Calculated properties

crystal	space group	case	functional	result
PaLuO4	P4/mmm, No. 123	temperature: 300	Boltzmann equation in r2SCAN	lattice thermal conductivity (κxx + κyy + κzz)/3 at room temperature in r2SCAN 10.6 W/m·K; κ_lat along the lowest-conductivity axis (T = 300 K, BTE, r²SCAN) 9.56 W/m·K; r2SCAN Boltzmann-transport lattice thermal conductivity anisotropy (highest/lowest direction) at room temperature 1.16; ⟨Γ/ω⟩ (phonon BTE, r2SCAN, 300 K) 2.79 %; relative coherence contribution to the lattice thermal conductivity at room temperature (BTE, r2SCAN) 5.32 %
SnTaTe2	P-6m2	-	r2SCAN+rVV10	V/N 28 A^3/atom